{"compound": "SbAsN2", "system": "sheet", "method": "LDA", "remark": "doubtful: it relaxed to a cell whose proportions differ from the given one's by over 8%", "calculated band-gap energy [eV]": 1.97}
{"compound": "In2Te5", "space_group": "Cmc21", "system": "atomically thin sheet, 1 layer", "method": "PET-OMat-S+D3(BJ) (machine-learned potential)", "cleavage energy E_cl [J m⁻²]": 0.35}
{"compound": "alpha-SnSe", "space_group": "Pnma", "system": "atomically thin sheet, 1 layer", "method": "optB88-vdW", "remark": "doubtful", "electron effective mass m* [m₀]": 0.18}
{"compound": "calcite CaCO3", "space_group": "R-3c", "system": "neutral C vacancy, 40-atom cell", "method": "PBEsol", "cell spin magnetic moment [μB]": 4, "largest atomic spin magnetic moment [μB]": 1.020}
{"compound": "Fe(110) surface", "space_group": "Fm-3m", "system": "4.8 Å film", "experiment": "bulk Fe (Im-3m): band gap = 0 eV (a metal, no gap)", "method": "PBEsol", "remark": "doubtful", "calculated band-gap energy [eV]": 0.00}
{"compound": "MoSeTe", "system": "sheet", "method": "HSE06@PBE", "calculated width of the largest electronic gap close to E_F [eV]": 1.894, "calculated energy separation between the highest filled and lowest empty states [eV]": 1.894}
{"compound": "Cd3ZnS4", "space_group": "Pmm2", "method": "PBEsol", "mean atomic volume [Å³ per atom]": 23.3}
{"compound": "CoPtGeSi", "space_group": "P21", "method": "PBE", "density of states within about 0.2 eV of the Fermi energy [states/eV per atom]": 0.539}
{"compound": "SnSb2Te4", "space_group": "R-3m", "system": "atomically thin sheet, 2 layers", "method": "MS2", "ionization energy [eV]": 4.72}
{"compound": "Ta3Mo2(010) surface", "space_group": "Fmmm", "system": "9.2 Å film", "method": "BLYP", "workfunction [eV]": 3.91}
{"compound": "MnCo3PtNi3", "space_group": "P-4m2", "method": "PBE", "density of states within about 0.4 eV of the Fermi energy [states/eV per atom]": 1.357, "DOS spin polarization near E_F [%]": -24.56, "largest atomic spin magnetic moment [μB]": 2.751}
{"compound": "Ti4N4SO", "space_group": "Cm", "method": "PW91", "remark": "doubtful: it includes the strain energy of another functional's geometry", "E_form [eV per atom]": -1.61}